TASK predicts that an O vacancy with added NH near the interface of amorphous HfO2 on amorphous InGaZn4O7 (0.2 Å into the amorphous HfO2 from interface 1) (remark: one site in one model; one charge is only metastable; the glass itself may hold the carrier; the passivant doesn't stay bonded at the defect; the defect moves or rebonds away from this site; a nearby site is lower; a lower state of another sort isn't counted; includes a wider rearrangement of the stack; an unsure charge correction; the same calculation in HSE06 missed its lab check) has a (+6/+5) charge transition level above the a-InGaZn<sub>4</sub>O<sub>7</sub> VBM of -0.26 eV. TASK predicts that N_O point defect close to the interface of amorphous Al<sub>2</sub>O<sub>3</sub> on amorphous InGaZn<sub>4</sub>O<sub>7</sub> (2.2 Å into the amorphous InGaZn4O7 from interface 1, at a site bonded to 4 Zn) (remark: one site in one model; a metastable level in HSE06; the glass itself may hold the carrier; includes a wider rearrangement of the stack; not converged with the cell's size; the same calculation in HSE06 missed its lab check) has a (+3/+2) charge transition level above the a-InGaZn<sub>4</sub>O<sub>7</sub> VBM of 0.87 eV and a (+2/+1) charge transition level above the a-InGaZn<sub>4</sub>O<sub>7</sub> VBM of 0.22 eV.